Simulation summary

* one oxygen atom introduced into the amorphous Ti38B25N37 structure, mean over cells, most stable site half filled in equilibrium with ideal triplet O2 gas: RPBE on rescaled r2SCAN geometries (remark: not checked against measurements; a cell of the glass isn't fully settled; a most stable site has a host atom moved to another place, and a lower one may have been missed; a site's energy may be too low, if the glass itself settled; a learned potential made the glass) decimal logarithm of the gas-phase pressure in bar at 25 °C -124.2, decimal logarithm of the gas-phase pressure in bar at 100 °C -97.4, decimal logarithm of the gas-phase pressure in bar at 400 °C -49.9
* GeSe2 in the amorphous state, reaction Ge-Se + H2O → Ge-OH + H-Se of one molecule with one Ge-Se bond, lowest found in a search over such bonds: rev-vdW-DF2 on r2SCAN+rVV10 geometries (remark: the same calculation in r2SCAN+rVV10 missed its lab check on reaction energies; a learned potential made the glass) energy of reaction from the separated gas molecule and glass, negative when energetically favored -0.16 eV
* wurtzite Al0.75Sc0.25N with Zn on 4.17% of the cation sites and Zr on 4.17% of the cation sites, stress-free, one quasi-random Al32Sc12Zr2Zn2N48 cell, uniform polarization reversal through the layered hexagonal structure: HSE06 on r2SCAN+rVV10 geometries (remark: not checked against measurements) switching barrier E_b 97.9 meV per formula unit
* hydroxylated anatase TiO2(001) with 4.7 μ1-OH per nm², etch step *Ti + *OH + HI(g) → *Ti-I + H2O(g) (HI turning OH into H2O), 1.28 nm² cell: rev-vdW-DF2//r2SCAN+rVV10 (remark: not checked against measurements; a barrierless path may exist; a higher saddle may lie on the way; the saddle covers only a later part of the step; the saddle may be that of another motion) activation energy from the initial state 0.26 eV, E_TS relative to the separated reactants -0.20 eV